Ru at the Σ13 (431)[$\bar{1}$11] symmetric tilt grain boundary in fcc Cu, Cu substitutional site, 1.3 Å off the boundary plane, 1 solute/0.98 nm² by DFT-r2SCAN (remark: this method missed its lab check) -> impurity segregation energy with respect to the substitutional position in bulk Cu (negative = attractive) 0.02 eV